Calculated properties

Crystal  Case  Method  Remark  Result
amorphous HfO2 with 6.7 OH per nm²  reaction O-H* + Hf(NMe2)4 → O-Hf(NMe2)3* + HNMe2 (Hf(NMe2)4 = tetrakis(dimethylamido)hafnium) at a full inhibitor layer of 3-hexyne (bound by hexyne + H* → C6H11*; 2.5 per nm²), less one molecule per cell,, 1.19 nm² cell, gas at 10 Pa  transition-state theory on rev-vdW-DF2//r2SCAN+rVV10  not checked against measurements; one patch of a glass that a learned potential made; with estimated vibrations  log10 of the net rate per site in s⁻¹, ignoring competing reactions (150 °C) -1.7; log10 of the net rate per site in s⁻¹, ignoring competing reactions (250 °C) -2.8; log10 of the net rate per site in s⁻¹, ignoring competing reactions (350 °C) -3.4
a-Si3N4 with 4.3 NH2/nm² and 4.3 NH/nm²  reaction N-H* + HfI4 → N-HfI3* + HI at a full inhibitor layer of acetic acid (bound by AcOH + NH2* → C2H3O2* + NH3; 4.3 per nm²), less one molecule per cell,, 1.16 nm² cell, gas at 10 Pa  transition-state theory on rev-vdW-DF2//r2SCAN+rVV10  not checked against measurements; its edge-sharing tetrahedra may be unusually reactive; one patch of a glass that a learned potential made; the slab has a lower form; with estimated vibrations  log10 of the net rate per site in s⁻¹, ignoring competing reactions (150 °C) -5.9; log10 of the net rate per site in s⁻¹, ignoring competing reactions (250 °C) -2.9; log10 of the net rate per site in s⁻¹, ignoring competing reactions (350 °C) -2.6
methylated amorphous SiO2 with 2.8 Si-CH3/nm² and 1.4 OH/nm² (model of SiOCH)  reaction [C4H10O3P]* + Ru(tmm)(CO)3 → [C4H10O3P]Ru(tmm)(CO)2* + CO (Ru(tmm)(CO)3 = tricarbonyl(trimethylenemethane)ruthenium) at a full inhibitor layer of butylphosphonic acid (bound by BuPO3H2 + OH* → PC4H10O3* + H2O; 0.7 per nm²), 1.45 nm² cell, gas at 10 Pa  transition-state theory on HSE06-D3(BJ)//r2SCAN+rVV10  not checked against measurements; an unconfirmed saddle; one patch of a glass that a learned potential made; the slab may have a lower form; with estimated vibrations  log10 of the net rate per site in s⁻¹, ignoring competing reactions (150 °C) -16.8; log10 of the net rate per site in s⁻¹, ignoring competing reactions (250 °C) -13.7; log10 of the net rate per site in s⁻¹, ignoring competing reactions (350 °C) -11.5
Cu (111), bare  reaction Hf(NMe2)4 → C8H23HfN4* + H* (by C-H scission; Hf(NMe2)4 = tetrakis(dimethylamido)hafnium) at a full inhibitor layer of hexanethiol (bound by HexSH → C6H13S* + ½ H2; 6.1 per nm²), less one molecule per cell,, 1.48 nm² cell, gas at 10 Pa  transition-state theory on rev-vdW-DF2//r2SCAN+rVV10  not checked against measurements; a structure isn't fully relaxed; a surface atom is drawn up, over an unknown barrier; from a constrained structure, not a true saddle; includes a rearrangement of the surface; the final products' energy is unknown; the inhibitors move aside, over an unknown barrier; with estimated vibrations  log10 of the net rate per site in s⁻¹, ignoring competing reactions (150 °C) -37.5; log10 of the net rate per site in s⁻¹, ignoring competing reactions (250 °C) -31.4; log10 of the net rate per site in s⁻¹, ignoring competing reactions (350 °C) -27.2
amorphous Al2O3 with 7.2 OH/nm²  reaction MoCl5 → MoCl4* + Cl* at a full inhibitor layer of pyrrole (bound by pyrrole + OH* → C4H4N* + H2O; 2.7 per nm²), 1.11 nm² cell, gas at 10 Pa  transition-state theory on rev-vdW-DF2//r2SCAN+rVV10  not checked against measurements; one patch of a glass that a learned potential made; the product can fall back, so it assumes a further step that takes 1 s; the slab has a lower form; with estimated vibrations  log10 of the net rate per site in s⁻¹, ignoring competing reactions (250 °C) -9.5; log10 of the net rate per site in s⁻¹, ignoring competing reactions (400 °C) -10.5; log10 of the net rate per site in s⁻¹, ignoring competing reactions (550 °C) -11.1
Ru (0001), bare  reaction AlMe2(OiPr) → AlMe(OiPr)* + Me* (AlMe2(OiPr) = isopropoxodimethylaluminium) at a full inhibitor layer of bis(dimethylamino)dimethylsilane (bound by SiMe2(NMe2)2 → SiC6H17N2* + ½ H2; 1.9 per nm²), 1.57 nm² cell, gas at 10 Pa  transition-state theory on r2SCAN+rVV10  not checked against measurements; from a constrained structure, not a true saddle; the inhibitors move aside, over an unknown barrier; the product can fall back, so it assumes a further step that takes 1 s; the top may be a constrained point on the way into the layer; with estimated vibrations  log10 of the net rate per site in s⁻¹, ignoring competing reactions (150 °C) -0.8; log10 of the net rate per site in s⁻¹, ignoring competing reactions (250 °C) -3.5; log10 of the net rate per site in s⁻¹, ignoring competing reactions (350 °C) -5.4
TiN(100) (clean surface)  reaction Ru(chd)(CO)3 → C9H7O3Ru* + H* (by C-H scission, with the H going to the surface's N; Ru(chd)(CO)3 = tricarbonyl(1,3-cyclohexadiene)ruthenium), 1.16 nm² cell, gas at 10 Pa  transition-state theory on rev-vdW-DF2//r2SCAN+rVV10  this method missed its lab check on sticking probabilities; the product can fall back, so it assumes a further step that takes 1 s; with estimated vibrations  log10 of the net rate per site in s⁻¹, ignoring competing reactions (150 °C) -15.0; log10 of the net rate per site in s⁻¹, ignoring competing reactions (250 °C) -15.1; log10 of the net rate per site in s⁻¹, ignoring competing reactions (350 °C) -15.1; log10 of the net rate per site in s⁻¹, ignoring competing reactions (450 °C) -15.1
W (110), bare  reaction Hf(MeCp)2Me(OMe) → Hf(MeCp)2(OMe)* + Me* (Hf(MeCp)2Me(OMe) = methoxo(methyl)bis(methylcyclopentadienyl)hafnium) at a full inhibitor layer of bis(dimethylamino)dimethylsilane (bound by SiMe2(NMe2)2 → SiC4H12N* + C2H6N*; 1.3 per nm²), 1.48 nm² cell, gas at 10 Pa  transition-state theory on optB88-vdW//r2SCAN+rVV10  not checked against measurements; a product has no bond to the surface, and might desorb; an unconfirmed saddle; the inhibitors move aside, over an unknown barrier; the product can fall back, so it assumes a further step that takes 1 s; with estimated vibrations  log10 of the net rate per site in s⁻¹, ignoring competing reactions (150 °C) -21.9; log10 of the net rate per site in s⁻¹, ignoring competing reactions (250 °C) -21.0; log10 of the net rate per site in s⁻¹, ignoring competing reactions (350 °C) -20.3